Computed values

Formula & Space group & Theory & Result \\
\hline
europium nickel phosphide EuNi$_2$P$_4$ & #70 & r2SCAN meta-GGA & E$_{form}$ -0.77 eV per atom \\
Ba-In-Sn compound Ba$_8$In$_2$Sn & #12 & r2SCAN meta-GGA & In atomic magnetic moment μ(In) -0.07 μ_B; Sn atomic magnetic moment μ(Sn) -0.10 μ_B \\
Sr-Y-Pd compound Sr$_2$YPd$_9$ & #166 & r2SCAN meta-GGA & average QTAIM atomic volume of Sr 17.3 Å³; average QTAIM atomic volume of Y 16.4 Å³; average QTAIM atomic volume of Pd 19.5 Å³ \\
strontium silver fluoride SrAg$_3$F$_{12}$ & #167 & r2SCAN meta-GGA & theoretical energy band gap 0.00 eV \\